{"compound": "a shorted capacitor of wurtzite Al0.67Sc0.33N (0001) on Pt(111) and under Nb-ended NbN(111)", "system": "8 cation planes thick, ordered alloy with zigzag chains of the rarer cation, fcc Pt and rock-salt NbN strained to fit the film, abrupt single-domain model, polarized away from the top interface", "method": "LDA on r²SCAN+rVV10 geometries", "remark": "the same calculation in HSE06 missed its lab check; the top electrode is strained by up to 5.0%", "electron barrier (interface that the polarization points away from) [eV]": 0.98, "electron barrier (interface that the polarization points toward) [eV]": 1.86, "hole barrier (interface that the polarization points away from) [eV]": 1.85, "hole barrier (interface that the polarization points toward) [eV]": 0.97}
{"compound": "gaseous GeEt", "system": "name: ethylgermanium", "method": "G0W0@ωB97X-D3(BJ)//ωB97X-D3(BJ)", "remark": "not checked against measurements", "binding energy of occupied level 1 (counted from the highest, with levels of like energy grouped) [eV]": 7.0, "binding energy of occupied level 2 (counted from the highest, with levels of like energy grouped) [eV]": 9.0, "binding energy of occupied level 3 (counted from the highest, with levels of like energy grouped) [eV]": 9.3, "binding energy of occupied level 4 (counted from the highest, with levels of like energy grouped) [eV]": 12.7, "binding energy of occupied level 5 (counted from the highest, with levels of like energy grouped) [eV]": 13.1, "binding energy of occupied level 6 (counted from the highest, with levels of like energy grouped) [eV]": 13.8}
{"compound": "CoF2(110)", "system": "reaction Co* + 2 F* + 2 Hhfac(g) → Co vacancy + Co(hfac)2(g) + 2 HF(g) at a top Co atom (originally bonded to 5 F), 1.25 nm² surface cell", "method": "rev-vdW-DF2//r²SCAN+rVV10", "remark": "r2SCAN+rVV10 missed its lab check on which materials etch; another spin state is close in energy; its electronic state is in doubt", "overall reaction energy per atom removed [eV]": 1.68}
{"compound": "aqueous [Pd(CH2N5)(CH3N5)(OH)(H2O)]", "system": "square planar, singlet, ligand bound by 2 ring N, protonated at ring N; ligand, in any protonation state: 5-aminotetrazolate", "method": "ωB97M-V/SMD//B3LYP-D4 with no outer waters", "HOMO energy [eV]": -8.713, "LUMO energy (may be a diffuse state) [eV]": 0.356, "continuum solvation energy [kJ/mol]": -131.4, "dipole moment [D]": 9.81}
{"compound": "elimination of one N(CH3)2 ligand from surface-bound Al(N(CH3)2)2(cyclopentadienyl), leaving Al(N(CH3)2)(cyclopentadienyl)* and N(CH3)2* on the Al-terminated (10-11) face of Ni2Al3", "method": "r²SCAN+rVV10//rev-vdW-DF2", "remark": "the same calculation in rev-vdW-DF2 missed its lab check; an adsorbate's ring lies on the surface, and has nearly left its metal", "activation barrier from the adsorbed reactant [eV]": 0.99}
{"compound": "monoclinic HfO2", "system": "N_i-Ti_Hf pair, charge +1, atom: Ti with 1 N at 2.01 Å and 7 O at 2.04 to 2.17 Å, part of the defect", "method": "DFT (r2SCAN)", "Bader charge of Ti (ground state) [e]": 2.22}
{"compound": "P42/nmc tetragonal HfO2 containing 6.25% barium and 12.5% niobium on the metal sites", "system": "fully relaxed, single Hf26Nb4Ba2O64 SQS", "method": "r²SCAN+rVV10", "remark": "the tetragonal cell is distorted, and is tetragonal only on average; the cell is held, and may deform if free", "effective polar phonon frequency [cm-1]": 253}
{"compound": "alpha-Al2O3", "space_group": "R-3c, #167", "system": "Zr_Al-Y_Al pair, ground-state structure at each charge state q", "method": "hybrid DFT (HSE06)", "remark": "not checked against measurements", "transition level above valence band (+1/0) [eV]": 6.01, "pressure coefficient of the transition level's height above the valence band (+1/0) [meV/GPa]": 14, "pressure coefficient of the transition level's depth below the conduction band (+1/0) [meV/GPa]": 37}
{"compound": "Ir adatom on Pt(111)", "method": "DFT-PBEsol", "remark": "the same calculation in r2SCAN+rVV10 missed its lab check on barriers", "hopping diffusion barrier in the easiest direction [eV]": 0.361, "barrier for exchange with a surface atom [eV]": 1.219}
{"compound": "freestanding Hf0.5Zr0.5O2 membrane with (011) faces and 8 cation layers, derived from the polar oIII polymorph (Pca2_1)", "system": "P ∥ c, alternating Hf/Zr planes, 1×2 cell, 3 OH⁻ (+ face) and 3 H⁺ (− face) adsorbed per 75 Å²", "method": "PBEsol on r²SCAN+rVV10 geometries", "remark": "not checked against measurements; includes the effect of the field from its faces' net charge; the bare film is only metastable; it may have no barrier to the lower form; only metastable", "energy change from the bare film (per pair of charges put on the faces, taking up H2O, negative if favorable) [eV]": -2.335}
{"compound": "NH2NH adsorbed on Ru(10-15) precovered with 2.4 Me-amd per nm²", "system": "1.69 nm² cell, Me-amd: N,N'-dimethylacetamidinate", "method": "optB88-vdW//rev-vdW-DF2", "remark": "the same calculation in rev-vdW-DF2 missed its lab check on clean surfaces", "formation energy (against NH3(g) and H2(g)) [eV]": 0.86}
{"compound": "Sb2Te3", "system": "Te knock-on, tetradymite structure, 6 bonded Sb neighbours, 140-atom simulation cell, 0 K, lattice from r2SCAN+rVV10, PKA velocity along [0.66 -1 0.34 -0.02], misaligned 48° from the nearest bond direction, straight-line closest approach 0.9 Å to the Te atom 4.2 Å downstream", "method": "r²SCAN molecular dynamics", "greatest kinetic energy of any other atom (after a recoil of 6.91 eV) [eV]": 0.8, "greatest kinetic energy of any other atom (after a recoil of 9.95 eV) [eV]": 1.4, "greatest kinetic energy of any other atom (after a recoil of 11.9 eV) [eV]": 2.3, "greatest kinetic energy of any other atom (after a recoil of 14.3 eV) [eV]": 3.6, "greatest kinetic energy of any other atom (after a recoil of 15.7 eV) [eV]": 4.4, "greatest kinetic energy of any other atom (after a recoil of 17.2 eV) [eV]": 5.3}